Calculated properties

Ag<sub>2</sub>Ga<sub>2</sub>Sc (No. 139), fixed YAg<sub>2</sub>Ga<sub>2</sub> cell; AM05; density of states N(E) averaged over approximately E<sub>F</sub> ± 0.2 eV: 0.592 states/eV per atom
Te<sub>2</sub>V (No. 164); rVV10+SOC; density of states N(E) averaged over approximately E<sub>F</sub> ± 0.2 eV: 0.878 states/eV per atom; maximum local spin moment: 1.326 μ_B; maximum magnitude of the site-projected orbital moment: 0.033 μ_B
AlAuSr<sub>2</sub> (No. 160); HISS+SOC; density of states N(E) averaged over approximately E<sub>F</sub> ± 0.2 eV: 0.612 states/eV per atom; Fermi-surface average of v<sub>F</sub>: 4.607 10⁵ m/s
ReSSe (No. 12); LDA; density of states N(E) averaged over approximately E<sub>F</sub> ± 0.2 eV: 0.726 states/eV per atom
RuB2-type B<sub>2</sub>Os; r2SCAN; density of states N(E) averaged over approximately E<sub>F</sub> ± 0.2 eV: 0.183 states/eV per atom; Drude ħω_p (rms average over x, y and z): 4.664 eV; directionally averaged resistivity–mean free path product: 15.52 10⁻¹⁶ Ω m²
Au<sub>4</sub>InY (No. 65); WC; density of states N(E) averaged over approximately E<sub>F</sub> ± 0.2 eV: 0.346 states/eV per atom
RhV (No. 51), fixed CrRh cell; HSE06; density of states N(E) averaged over approximately E<sub>F</sub> ± 0.2 eV: 0.805 states/eV per atom; Fermi-surface average of v<sub>F</sub>: 4.108 10⁵ m/s
AgInIrZr (No. 216), fixed ZrIrCuIn cell; TM; density of states N(E) averaged over approximately E<sub>F</sub> ± 0.2 eV: 0.695 states/eV per atom; Fermi-surface average of v<sub>F</sub>: 3.730 10⁵ m/s
ordered Ge<sub>0.75</sub>Sn<sub>0.25</sub> (No. 156); r2SCAN; density of states N(E) averaged over approximately E<sub>F</sub> ± 0.2 eV: 0.048 states/eV per atom
La4Co2Zn2BC (I4/mmm); PBEsol+SOC; density of states N(E) averaged over approximately E<sub>F</sub> ± 0.2 eV: 0.655 states/eV per atom
full-Heusler Pd<sub>2</sub>ScSn, under uniaxial strain of +2% in the [001] direction; r2SCAN; density of states N(E) averaged over approximately E<sub>F</sub> ± 0.2 eV: 0.453 states/eV per atom; Fermi-surface average of v<sub>F</sub>: 5.212 10⁵ m/s; Drude ħω_p (rms average over x, y and z): 4.487 eV; ħω_p,ab: 4.399 eV; unscreened plasma frequency along c: 4.656 eV; directionally averaged resistivity–mean free path product: 14.13 10⁻¹⁶ Ω m²
L12 TaRh3 (Pm-3m); BEEF-vdW; density of states N(E) averaged over approximately E<sub>F</sub> ± 0.2 eV: 0.584 states/eV per atom; Fermi-surface average of v<sub>F</sub>: 4.959 10⁵ m/s